First-principles data

Calculations on the etch step *WOCl2 + *Cl → WOCl3(g) (the W is an adatom, and takes Cl from the terrace) on (110) surface of tungsten carrying 0.9 Cl per nm² on the terrace (1.13 nm² cell) with RPBE//r2SCAN+rVV10 (remark: not checked against measurements) yield a reaction energy to the adsorbed products, before desorption of 1.10 eV and a ΔE_rxn with the product adsorbed in its lowest-energy form found of 0.83 eV.